| formula | case | method | shortest bond from adsorbate N to surface Cu [Å] |
|---|---|---|---|
| atomic N adsorbed on bare Cu(111) | coverage 1.14 per nm² | r2SCAN+rVV10 | 1.82 |